DFT results

Within DFT (PBEsol), a single Ag adatom on Ta(110) (unreacted with the surface) (remark: the same calculation in r2SCAN+rVV10 missed its lab check) is found to have an energy released on adsorbing a free atom from vacuum (positive if exothermic) of 3.35 eV.

a single W adatom on bare Ti-terminated TiN(111) (before reaction with the surface) was studied in r²SCAN+rVV10 (remark: this method missed its lab check; the program warned about an electronic state; the slab's magnetism may be an artefact), where its energy released on adsorbing a free atom from vacuum (positive if exothermic) equals 5.40 eV.

a single Mn adatom on Cu(111) (unreacted with the surface) was studied in DFT (PBEsol) (remark: the same calculation in r2SCAN+rVV10 missed its lab check), where its energy released on adsorbing a free atom from vacuum (positive if exothermic) equals 2.85 eV.

an isolated Ti adatom on H-covered Ru(0001) (1 ML H, fcc sites) (surface reactions not excluded) was studied in RPBE (remark: the same calculation in r2SCAN+rVV10 missed its lab check; it reacts with the surface, and a lower structure may well be missing), where its energy released on adsorbing a free atom from vacuum (positive if exothermic) equals 4.68 eV.

a single Al adatom on bare NiAl(110) (unreacted with the surface) was studied in RPBE (remark: the same calculation in r2SCAN+rVV10 missed its lab check), where its energy released on adsorbing a free atom from vacuum (positive if exothermic) equals 2.78 eV.

a single Ag adatom on bare θ-TaN(0001), ending in Ta (unreacted with the surface) was studied in RPBE (remark: the same calculation in r2SCAN+rVV10 missed its lab check), where its energy released on adsorbing a free atom from vacuum (positive if exothermic) equals 2.59 eV.

Within r²SCAN+rVV10, Ir/Pt(111) (single adatom) (before reaction with the surface) (remark: this method missed its lab check; includes a change of the slab's own moment; the program warned about an electronic state) is found to have an energy released on adsorbing a free atom from vacuum (positive if exothermic) of 5.04 eV.

an adsorbed Rh monomer on ML 1T-SnS2 (before reaction with the surface) was studied in HSE06+D3(BJ)//r²SCAN+rVV10 (remark: the same calculation in r2SCAN+rVV10 missed its lab check), where its energy released on adsorbing a free atom from vacuum (positive if exothermic) equals 4.25 eV.

Within HSE06+D3(BJ)//r²SCAN+rVV10, Ir/H/Si(100)-(2×1) (single Ir adatom, one H per dimer atom) (surface reactions not excluded) (remark: the same calculation in r2SCAN+rVV10 missed its lab check; it reacts with the surface, and a lower structure may well be missing; the program warned about an electronic state) is found to have an energy released on adsorbing a free atom from vacuum (positive if exothermic) of 5.43 eV.

a single Ni adatom on uncoated GaN(10-10) (before reaction with the surface) was studied in HSE06+D3(BJ)//r²SCAN+rVV10 (remark: the same calculation in r2SCAN+rVV10 missed its lab check), where its energy released on adsorbing a free atom from vacuum (positive if exothermic) equals 2.47 eV.

Within DFT (PBEsol), a single Rh adatom on α-cristobalite SiO2(101) with 4.9 Si-CH3 per nm² (before reaction with the surface) (remark: the same calculation in r2SCAN+rVV10 missed its lab check; an atom lies within the surface) is found to have an energy released on adsorbing a free atom from vacuum (positive if exothermic) of 2.45 eV.

Within r²SCAN+rVV10, Ta/Ti(0001) (single adatom) (before reaction with the surface) (remark: this method missed its lab check; the slab's magnetism may be an artefact) is found to have an energy released on adsorbing a free atom from vacuum (positive if exothermic) of 5.95 eV.

Pt/Ir(111) (single adatom) (before reaction with the surface) was studied in r²SCAN+rVV10 (remark: this method missed its lab check), where its energy released on adsorbing a free atom from vacuum (positive if exothermic) equals 5.17 eV.

Au/W(110) (single adatom) (before reaction with the surface) was studied in DFT (PBEsol) (remark: the same calculation in r2SCAN+rVV10 missed its lab check), where its energy released on adsorbing a free atom from vacuum (positive if exothermic) equals 4.12 eV.

a single Cu adatom on hydroxylated α-Al2O3(0001), with 15.3 bridging OH per nm² (unreacted with the surface) was studied in HSE06+D3(BJ)//r²SCAN+rVV10 (remark: the same calculation in r2SCAN+rVV10 missed its lab check), where its energy released on adsorbing a free atom from vacuum (positive if exothermic) equals 0.81 eV.

Within DFT (PBEsol), a single Ta adatom on a free monolayer of MoS2, with one top S in 16 missing (unreacted with the surface) (remark: the same calculation in r2SCAN+rVV10 missed its lab check) is found to have an energy released on adsorbing a free atom from vacuum (positive if exothermic) of 6.80 eV.

a single W adatom on bare TaC(100) (unreacted with the surface) was studied in DFT (PBEsol) (remark: the same calculation in r2SCAN+rVV10 missed its lab check), where its energy released on adsorbing a free atom from vacuum (positive if exothermic) equals 5.14 eV.

Within r²SCAN+rVV10, a single Al adatom on 1L-WS2 (before reaction with the surface) (remark: this method missed its lab check) is found to have an energy released on adsorbing a free atom from vacuum (positive if exothermic) of 1.10 eV.

Within HSE06+D3(BJ)//r²SCAN+rVV10, an adsorbed Ta monomer on ML 1T-HfS2 (before reaction with the surface) (remark: the same calculation in r2SCAN+rVV10 missed its lab check) is found to have an energy released on adsorbing a free atom from vacuum (positive if exothermic) of 5.21 eV.

Within r²SCAN+rVV10, an adsorbed Cu monomer on the clean (0001) surface of beta-Si3N4 (before reaction with the surface) (remark: this method missed its lab check; the surface is metastable, as it has a lower form) is found to have an energy released on adsorbing a free atom from vacuum (positive if exothermic) of 3.68 eV.

Within rev-vdW-DF2, a single Cu adatom on uncoated GaAs(110) (before reaction with the surface) (remark: the same calculation in r2SCAN+rVV10 missed its lab check) is found to have an energy released on adsorbing a free atom from vacuum (positive if exothermic) of 2.09 eV.

a single Co adatom on bare NiSi(010), in the setting Pnma, whose b is the shortest axis (including any reaction with the surface) was studied in r²SCAN+rVV10 (remark: this method missed its lab check; it reacts with the surface, and a lower structure may well be missing; the thin slab distorts; the surface is metastable, as it has a lower form), where its energy released on adsorbing a free atom from vacuum (positive if exothermic) equals 5.03 eV.

Within HSE06+D3(BJ)//r²SCAN+rVV10, Ru (isolated adatom) on HfO2 (monoclinic, bare (-111) face) (before reaction with the surface) (remark: the same calculation in r2SCAN+rVV10 missed its lab check; rests on an intact structure that is metastable against reacting with the surface; the program warned about an electronic state) is found to have an energy released on adsorbing a free atom from vacuum (positive if exothermic) of 2.22 eV.

Within DFT (PBEsol), a single Nb adatom on 1L-WSe2 (before reaction with the surface) (remark: the same calculation in r2SCAN+rVV10 missed its lab check; the program warned about an electronic state) is found to have an energy released on adsorbing a free atom from vacuum (positive if exothermic) of 2.25 eV.

a single Cu adatom on bare C54-TiSi2(001) (surface reactions not excluded) was studied in r²SCAN+rVV10 (remark: this method missed its lab check; may include a change of the surface itself; it reacts with the surface, and a lower structure may well be missing; the thin slab distorts; the surface is metastable, as it has a lower form), where its energy released on adsorbing a free atom from vacuum (positive if exothermic) equals 4.31 eV.

an adsorbed Al monomer on ML 1T-PtSe2 (before reaction with the surface) was studied in DFT (PBEsol) (remark: the same calculation in r2SCAN+rVV10 missed its lab check), where its energy released on adsorbing a free atom from vacuum (positive if exothermic) equals 2.25 eV.

Within rev-vdW-DF2, a single Sn adatom on uncoated MgO(100) (before reaction with the surface) (remark: the same calculation in r2SCAN+rVV10 missed its lab check; the program warned about an electronic state) is found to have an energy released on adsorbing a free atom from vacuum (positive if exothermic) of 1.30 eV.

Within RPBE, Sn/Mo(110) (single adatom) (before reaction with the surface) (remark: the same calculation in r2SCAN+rVV10 missed its lab check) is found to have an energy released on adsorbing a free atom from vacuum (positive if exothermic) of 3.86 eV.

Within RPBE, Au/Ag(111) (single adatom) (before reaction with the surface) (remark: the same calculation in r2SCAN+rVV10 missed its lab check) is found to have an energy released on adsorbing a free atom from vacuum (positive if exothermic) of 2.13 eV.

an adsorbed Sb monomer on the clean (001) surface of beta-Mo2N (before reaction with the surface) was studied in RPBE (remark: the same calculation in r2SCAN+rVV10 missed its lab check), where its energy released on adsorbing a free atom from vacuum (positive if exothermic) equals 3.83 eV.

Within RPBE, a single Ti adatom on bare W-terminated WC(0001) (before reaction with the surface) (remark: the same calculation in r2SCAN+rVV10 missed its lab check) is found to have an energy released on adsorbing a free atom from vacuum (positive if exothermic) of 4.28 eV.

Within DFT (PBEsol), a single Ti adatom on uncoated AlN(10-10) (before reaction with the surface) (remark: the same calculation in r2SCAN+rVV10 missed its lab check) is found to have an energy released on adsorbing a free atom from vacuum (positive if exothermic) of 4.36 eV.